DFT results

HSE06 (relaxed in HSE06) + transition-state theory with r2SCAN prefactors predicts that hydrogen-occupied oxygen vacancy (one H) in amorphous InGaZnO4 (mean value over the sites) (remark: a learned potential made the glass; not checked against measurements; in r2SCAN it would probably ionise first at some sites) has a log10 of the lowest-barrier hop's rate per second (charge +1, from H on metal to a hydroxyl, at 100 °C) of -3.5, a log10 of the lowest-barrier hop's rate per second (charge +1, from H on metal to a hydroxyl, at 250 °C) of 1.2 and a log10 of the lowest-barrier hop's rate per second (charge +1, from H on metal to a hydroxyl, at 400 °C) of 3.9.

HSE06 + transition-state theory with r2SCAN prefactors predicts that an interstitially incorporated H2 molecule in amorphous indium-gallium oxide (In:Ga molar ratio of 1:1) (averaged over void-adjacent sites) (remark: a learned potential made the glass; not checked against measurements) has a log10 of the lowest-barrier hop's rate per second (charge 0, from H2 to one H on metal and a hydroxyl, at 100 °C) of 5.0, a log10 of the lowest-barrier hop's rate per second (charge 0, from H2 to one H on metal and a hydroxyl, at 250 °C) of 7.0 and a log10 of the lowest-barrier hop's rate per second (charge 0, from H2 to one H on metal and a hydroxyl, at 400 °C) of 8.1.

r2SCAN + transition-state theory gives an O vacancy holding one H in amorphous Ga-Zn oxide (Ga:Zn = 1:5) (mean over sites) (remark: a learned potential made the glass; not checked against measurements) a log10 of the lowest-barrier hop's rate per second (charge +1, from H on metal to a hydroxyl, at 100 °C) of -2.7, a log10 of the lowest-barrier hop's rate per second (charge +1, from H on metal to a hydroxyl, at 250 °C) of 1.8 and a log10 of the lowest-barrier hop's rate per second (charge +1, from H on metal to a hydroxyl, at 400 °C) of 4.4.

DD-PBE0 + transition-state theory with r2SCAN prefactors predicts that an O vacancy in amorphous In-Zn oxide (In:Zn = 1:3) (mean over sites) (remark: a learned potential made the glass; not checked against measurements) has a log10 of the lowest-barrier hop's rate per second (charge +2, the vacancy moves, at 100 °C) of 5.4, a log10 of the lowest-barrier hop's rate per second (charge +2, the vacancy moves, at 250 °C) of 7.6 and a log10 of the lowest-barrier hop's rate per second (charge +2, the vacancy moves, at 400 °C) of 8.8.

HSE06 (relaxed in HSE06) + transition-state theory with r2SCAN prefactors predicts that V_OH defect (one H inside an O vacancy) in a-In-Ga-Zn-O with In:Ga:Zn = 3:1:1 (mean value over the sites) (remark: a learned potential made the glass; not checked against measurements; in r2SCAN it would probably ionise first at some sites) has a log10 of the lowest-barrier hop's rate per second (charge +1, from H on metal to a hydroxyl, at 100 °C) of -0.7, a log10 of the lowest-barrier hop's rate per second (charge +1, from H on metal to a hydroxyl, at 250 °C) of 3.2 and a log10 of the lowest-barrier hop's rate per second (charge +1, from H on metal to a hydroxyl, at 400 °C) of 5.5.

HISS + transition-state theory with r2SCAN prefactors gives an O vacancy holding two H in amorphous In-Zn oxide (In:Zn = 5:1) (mean value over the sites) (remark: a learned potential made the glass; not checked against measurements) a log10 of the lowest-barrier hop's rate per second (charge 0, H moves among the metals, at 100 °C) of 3.0, a log10 of the lowest-barrier hop's rate per second (charge 0, H moves among the metals, at 250 °C) of 5.9 and a log10 of the lowest-barrier hop's rate per second (charge 0, H moves among the metals, at 400 °C) of 7.5.

HISS + transition-state theory with r2SCAN prefactors gives an O vacancy holding two H in amorphous In-Ga-Zn oxide (In:Ga:Zn = 1:4:1) (mean over sites) (remark: a learned potential made the glass; not checked against measurements) a log10 of the lowest-barrier hop's rate per second (charge 0, from two H on metals to one H on metal and a hydroxyl, at 100 °C) of -3.6, a log10 of the lowest-barrier hop's rate per second (charge 0, from two H on metals to one H on metal and a hydroxyl, at 250 °C) of 1.2 and a log10 of the lowest-barrier hop's rate per second (charge 0, from two H on metals to one H on metal and a hydroxyl, at 400 °C) of 3.9.

r2SCAN + transition-state theory predicts that an interstitial H2 in amorphous InGaZnO_x (In:Ga:Zn = 3:2:1) (averaged over void-adjacent sites) (remark: a learned potential made the glass; not checked against measurements) has a log10 of the lowest-barrier hop's rate per second (charge 0, H2 moves to another place, at 100 °C) of -3.6, a log10 of the lowest-barrier hop's rate per second (charge 0, H2 moves to another place, at 250 °C) of 0.9 and a log10 of the lowest-barrier hop's rate per second (charge 0, H2 moves to another place, at 400 °C) of 3.4.

r2SCAN + transition-state theory predicts that an O vacancy holding one H in amorphous In-Ga-Zn oxide (In:Ga:Zn = 1:3:6) (mean over sites) (remark: a learned potential made the glass; not checked against measurements) has a log10 of the lowest-barrier hop's rate per second (charge +1, from H on metal to a hydroxyl, at 100 °C) of -1.6, a log10 of the lowest-barrier hop's rate per second (charge +1, from H on metal to a hydroxyl, at 250 °C) of 2.5 and a log10 of the lowest-barrier hop's rate per second (charge +1, from H on metal to a hydroxyl, at 400 °C) of 4.9.

DD-PBE0 + transition-state theory with r2SCAN prefactors predicts that O-site vacancy in 1:1 Ga:Zn amorphous oxide (cation atomic ratio) (mean value over the sites) (remark: a learned potential made the glass; not checked against measurements) has a log10 of the lowest-barrier hop's rate per second (charge +2, the vacancy moves, at 100 °C) of 2.3, a log10 of the lowest-barrier hop's rate per second (charge +2, the vacancy moves, at 250 °C) of 5.3 and a log10 of the lowest-barrier hop's rate per second (charge +2, the vacancy moves, at 400 °C) of 7.0.

HSE06 (relaxed in HSE06) + transition-state theory with r2SCAN prefactors gives an interstitial H2 in amorphous InGaZnO_x (In:Ga:Zn = 1:1:4) (averaged over void-adjacent sites) (remark: a learned potential made the glass; not checked against measurements) a log10 of the lowest-barrier hop's rate per second (charge 0, H2 moves to another place, at 100 °C) of 0.0, a log10 of the lowest-barrier hop's rate per second (charge 0, H2 moves to another place, at 250 °C) of 3.5 and a log10 of the lowest-barrier hop's rate per second (charge 0, H2 moves to another place, at 400 °C) of 5.4.

HISS + transition-state theory with r2SCAN prefactors predicts that an interstitial H2 in amorphous InGaZnO_x (In:Ga:Zn = 10:1:1) (averaged over void-adjacent sites) (remark: a learned potential made the glass; not checked against measurements) has a log10 of the lowest-barrier hop's rate per second (charge 0, H2 moves to another place, at 100 °C) of -1.6, a log10 of the lowest-barrier hop's rate per second (charge 0, H2 moves to another place, at 250 °C) of 2.4 and a log10 of the lowest-barrier hop's rate per second (charge 0, H2 moves to another place, at 400 °C) of 4.6.

HISS + transition-state theory with r2SCAN prefactors predicts that interstitial hydrogen in amorphous indium zinc oxide (In:Zn = 1:1) (mean value over the sites) (remark: a learned potential made the glass; not checked against measurements; only 6 of 28 sites gave a value; in r2SCAN it would probably ionise first at some sites; a larger cell would probably lower r2SCAN's barrier at most sites) has a log10 of the lowest-barrier hop's rate per second (charge -1, from H on metal to a hydroxyl, at 100 °C) of -0.1, a log10 of the lowest-barrier hop's rate per second (charge -1, from H on metal to a hydroxyl, at 250 °C) of 3.6 and a log10 of the lowest-barrier hop's rate per second (charge -1, from H on metal to a hydroxyl, at 400 °C) of 5.8.